When RuNi (P2/m, no. 10) is calculated with PBE, the average Ni-site bond length (12 nearest neighbors) is 2.595 Å.